{"compound": "clean W(110)", "system": "MoCl5 adsorbed on a full inhibitor layer of ethanol (bound by EtOH → C2H5O* + ½ H2; 6.7 per nm²), less one molecule per cell,, 1.48 nm² surface unit cell", "method": "r²SCAN+rVV10", "remark": "not checked against measurements; it binds more strongly between the inhibitors; the adsorbed precursor is ionized, so this holds only at about one per cell; the reference layer relaxed to a lower form", "molecular E_ads, negative for exothermic adsorption [eV]": -2.43}
{"compound": "amorphous InGaZnO_x (In/Ga/Zn molar ratio 10/1/1)", "system": "O atom (bonded to 3 In at 2.04 to 2.10 Å) (the higher in coupling of 2 such), defect-free, melt-quenched sample 4", "method": "HSE06 on r²SCAN geometries", "remark": "such values missed their lab check; a learned potential made the glass", "electric quadrupole coupling constant C_Q of the O-17 nucleus [MHz]": 6.89}
{"compound": "IrI on Al/Ir-terminated IrAl(110)", "method": "optB88-vdW//rev-vdW-DF2", "remark": "the same calculation in rev-vdW-DF2 missed its lab check", "E_form (ref. Ir(s), HI(g), H₂(g)) [eV]": -0.44}
{"compound": "fluorinated β-Ga2O3(010), with 2.9 terminal F and 8.7 bridging F per nm²", "system": "etch step HBr(g) → Br (on 1 Ga) + H (on 1 O) (HBr splitting its H-Br bond, starting over Ga and O), 1.37 nm² cell", "method": "HSE06-D3(BJ)//r²SCAN+rVV10", "remark": "not checked against measurements; the surface is metastable, as it has a lower form", "adsorption energy ΔE_ads of the unreacted species (more negative = more strongly bound) [eV]": -0.68, "relative energy of the product (separated reactants = 0) [eV]": -0.79, "energy of the same dissociation (from the separated reactants to its lowest product found, which may be bonded otherwise than in the equation) [eV]": -1.17}
{"compound": "the Σ29 (730)[001] symmetric tilt grain boundary in bcc Fe", "method": "DFT (PBEsol)", "remark": "not checked against measurements; the boundary has opposed moments; the cleaved cell has opposed moments", "separation work [J/m²]": 4.18}
{"compound": "gas-phase ion-pair formation e⁻ + α-terpinene → C9H13⁺ (SMILES C[CH]C1=CC=C(C)CC1) + CH3⁻ + e⁻", "system": "parent molecule: 1-isopropyl-4-methyl-1,3-cyclohexadiene", "method": "PBE0-D3(BJ)//ωB97X-D3(BJ)", "remark": "not checked against measurements", "thermochemical threshold Eth(0 K) [eV]": 8.99}
{"compound": "B-doped wurtzite GaN with B on 8.33% of cation sites", "system": "(0001) film, -3% epitaxial strain, one Ga₄₄B₄N₄₈ SQS supercell", "method": "r²SCAN+rVV10", "remark": "not checked against measurements; functionals disagree widely", "squared thickness-mode coupling factor k_t² [%]": 0.0}
{"compound": "octafluorocyclobutane adsorbed on Si(100)-(2×1), with one Cl on each dimer atom", "system": "coverage 0.85 × 10¹⁴ cm⁻², molecular state", "method": "r²SCAN+rVV10", "nearest nonbonded approach of adsorbate F to surface Cl [Å]": 3.26}
{"compound": "polar orthorhombic (Pca21) Hf₀.₅Zr₀.₅O₂ with Ga on 12.5% of the cation sites and compensating vacancies on 3.12% of the O sites", "system": "film orientation (001), biaxial strain 0%, alloy model: one Hf₁₄Zr₁₄Ga₄O₆₂ SQS, domain state: single, tensor axes: 1 = long axis, 3 = P direction from the fluorite reference", "method": "r2SCAN meta-GGA", "remark": "not checked against measurements; the polar phase is strongly distorted", "C11 [GPa]": 299, "C22 [GPa]": 363, "C33 [GPa]": 368, "C23 [GPa]": 126, "C13 [GPa]": 89, "C12 [GPa]": 116}
{"compound": "reaction Ru(C6H6)(chd)* + O* → Ru(C6H6)* + cyclo[CH(O)CH2CH2CHCHCH]* on Ru(0001)", "system": "chd: 1,3-cyclohexadiene", "method": "optB88-vdW//rev-vdW-DF2", "remark": "this method puts whole depositions too far uphill", "ΔrE for separately adsorbed species [eV]": -1.50}
{"compound": "the reaction N2* → 2 N* on Al/Ni-terminated NiAl(110)", "method": "RPBE//rev-vdW-DF2", "remark": "not checked against measurements", "ΔrE for separately adsorbed species [eV]": 0.04}
{"compound": "Al(CH₃)₂ClF* → Al(CH₃)₂Cl* + F* on the Al-terminated Al₃Ti(110) surface", "method": "rev-vdW-DF2", "remark": "this method missed its lab check", "forward barrier Ea,fwd, referenced to the adsorbed reactant [eV]": 1.07}
{"compound": "bare β-Si3N4(0001)", "system": "C atom (in C3H9Si; bonded to 3 H and Si, and to Si of the surface) of the adsorbed product of the step SiMe3(NMe2) → SiMe3* + NMe2*, coverage 0.67 per nm²", "method": "r²SCAN ΔSCF on r²SCAN+rVV10 geometries", "remark": "not checked against measurements; the surface is metastable, as it has a lower form; the product may have lower forms", "C 1s core-level shift (CLS) from the C site with 3 H and one Si as nearest neighbors in an isolated DMATMS molecule [eV]": 0.72, "initial-state C 1s CLS (ref.: C bonded to 3 H and Si in gas-phase DMATMS) [eV]": 2.42, "final-state component of the C 1s CLS vs C bonded to 3 H and Si in Me3SiNMe2(g) [eV]": -1.70}
{"compound": "gaseous SiMe3(NHtBu)⁺", "system": "doublet, cation of: (tert-butylamino)trimethylsilane", "method": "ωB97X-D3(BJ)", "highest Hirshfeld spin density on any one methyl ligand": 0.03, "Hirshfeld spin population on the tert-butylamido ligand": 0.91}
{"compound": "polar orthorhombic (Pca21) Hf₀.₅Zr₀.₅O₂ with Mg on 3.12% of the cation sites and compensating vacancies on 1.56% of the O sites", "system": "film constrained in plane to the (111) net of the polar phase, biaxially strained by 0%, own lowest-energy orientation, alloy modeled by one Zr₁₆Hf₁₅MgO₆₃ SQS", "method": "r²SCAN+rVV10", "ECN of Mg": 5.5, "mean Mg bond length [Å]": 2.105, "ECN of Hf": 6.7, "mean Hf bond length [Å]": 2.129, "ECN of Zr": 6.7, "mean Zr bond length [Å]": 2.143}
{"compound": "gas-phase reaction AlH2Br → AlHBr + H", "method": "a collision-limit estimate on ωB97M(2)//PBE0-D3(BJ) with Lindemann falloff", "remark": "not checked against measurements", "log10 of an upper bound on the rate constant in s⁻¹ at 300 °C, in 100 Pa of N₂": -19.5}
{"compound": "the Σ5 (001) twist grain boundary in fcc Rh", "method": "r2SCAN meta-GGA", "remark": "this method missed its lab check", "grain boundary energy [J/m²]": 1.203, "areal excess volume [Å]": 0.25}
{"compound": "Si-terminated TaSi₂(10-12) slab with N substituted at one Si site 4.2 Å below the surface", "system": "N moves off-site on relaxation", "method": "RPBE on rescaled rev-vdW-DF2 geometries", "remark": "the same calculation in rev-vdW-DF2 missed its lab check on pure metals", "substitution energy E_sub with NH₃ gas minus 3/2 H₂ as the N reservoir and solid Si as the Si reservoir [eV]": 3.36}
{"compound": "gadolinium- and cerium-doped Pca2_1 Hf₀.₅Zr₀.₅O₂ with the two dopants on 12.5% and 6.25% of the cation sites respectively and 3.12% of the O sites vacant for charge compensation", "system": "zero external stress, random alloy modelled by one Hf₁₃Zr₁₃Gd₄Ce₂O₆₂ SQS", "method": "r²SCAN+rVV10", "remark": "not checked against measurements; the polar phase is strongly distorted; a more distorted form of the stress-free polar phase is lower", "direction-averaged optical permittivity": 4.91}
{"compound": "bare Mo(110)", "system": "ordered monolayer of the thiol C6H6S (R-SH → RS* + ½ H2, R = phenyl), 4.77 molecules per nm², 2 per cell", "method": "BEEF-vdW on rev-vdW-DF2 geometries", "remark": "this kind of calculation missed its lab check; such changes were mostly too negative", "work function shift relative to the uncoated surface [eV]": -1.58}
{"compound": "dissociative electron ionisation of an isolated H₂CS molecule into CH₂⁺, atomic sulfur and 2 outgoing electrons", "method": "PBE0-D3(BJ)//ωB97X-D3(BJ)", "remark": "not checked against measurements", "thermochemical threshold Eth(0 K) [eV]": 15.95}
{"compound": "a-InGaZnO₄ (cooling rate 270 K/ps)", "system": "In atom (bonded to 6 O at 2.07 to 2.35 Å), defect-free, melt-quenched sample 1", "method": "LAK on r²SCAN geometries", "remark": "such values missed their lab check, which had only other elements; a learned potential made the glass", "¹¹⁵In nuclear quadrupole coupling constant (C_Q) [MHz]": -294}
{"compound": "SiCl₄ adsorption on GaAs(110) bearing Ga–OH and As–H terminations, one per top atom", "system": "coverage 0.74 × 10¹⁴ cm⁻², molecular state", "method": "r²SCAN+rVV10", "remark": "not checked against measurements; the surface is metastable, as it has a lower form; at best metastable, as a reacted form is lower in r2SCAN+rVV10", "electronic adsorption energy ΔE_ads, exothermic negative [eV]": -0.57}
{"compound": "gaseous WCl6", "system": "name: tungsten hexachloride", "method": "CCSD(T)//ωB97X-D3(BJ)", "remark": "not checked against measurements", "first vertical ionization energy [eV]": 11.06, "IE_ad [eV]": 10.20, "vertical EA [eV]": 3.94, "adiabatic electron affinity [eV]": 4.19, "vertical detachment energy (VDE) of the anion [eV]": 4.25}